{"compound": "LaWBO6", "space_group": "P21", "method": "r²SCAN", "remark": "signs depend on the cell's orientation", "r61 [pm/V]": -3.31, "r22 [pm/V]": -2.37, "r12 [pm/V]": -1.00, "r43 [pm/V]": -0.58, "r41 [pm/V]": 0.48, "r63 [pm/V]": 0.46}
{"compound": "spinel CdS4Sc2", "method": "r²SCAN", "Cd–S nearest-neighbor distance [angstrom]": 2.52, "Sc–S nearest-neighbor distance [angstrom]": 2.59}
{"compound": "silver magnesium titanium selenide (Ag2MgTiSe4)", "space_group": "I-4", "system": "conduction-band electrons", "method": "HSE06 + spin-orbit coupling", "300 K Seebeck coefficient when doped to 1e+18 carriers per cubic centimeter [uV/K]": -616, "300 K Seebeck coefficient when doped to 1e+19 carriers per cubic centimeter [uV/K]": -419, "300 K Seebeck coefficient when doped to 1e+20 carriers per cubic centimeter [uV/K]": -228, "300 K Seebeck coefficient when doped to 1e+21 carriers per cubic centimeter [uV/K]": -68}
{"compound": "intermetallic CaMg5Bi4", "space_group": "P-3m1", "method": "r2SCAN+rVV10", "highest lattice vibrational frequency [cm⁻¹]": 280, "highest zone-centre LO frequency [cm⁻¹]": 245, "mean phonon frequency [cm⁻¹]": 138, "first-moment Debye temperature [K]": 266, "width of the largest phonon bandgap [cm⁻¹]": 0, "zero-point energy [meV per atom]": 25.7}
{"compound": "Dy2HfS5", "space_group": "Pnma", "system": "at 300 K", "method": "r²SCAN", "frequency at 50% cumulative lattice thermal conductivity [cm⁻¹]": 41, "frequency at 90% cumulative lattice thermal conductivity [cm⁻¹]": 106}
{"compound": "KEuPdO3", "space_group": "C2/m", "system": "at 300 K", "method": "r²SCAN", "median phonon mean free path for heat conduction [nm]": 31, "median group velocity of heat-carrying phonons [km s⁻¹]": 2.8, "median lifetime of the phonons responsible for heat conduction [ps]": 11}
{"compound": "silver gallium telluride (AgGaTe2)", "space_group": "R3m", "system": "300 K", "method": "r2SCAN+rVV10", "frequency at 50% cumulative lattice thermal conductivity [cm⁻¹]": 26, "frequency at 90% cumulative lattice thermal conductivity [cm⁻¹]": 75}
{"compound": "barium scandium fluoride (BaSc2F8)", "space_group": "C2/m", "system": "300 K", "method": "r²SCAN", "intragrain lattice thermal conductivity along a for a grain size of 100 nm [W/(m K)]": 2.9, "grain-interior phonon thermal conductivity parallel to b at 100 nm grain size [W/(m K)]": 2.3, "intragrain lattice thermal conductivity along c for a grain size of 100 nm [W/(m K)]": 3.1}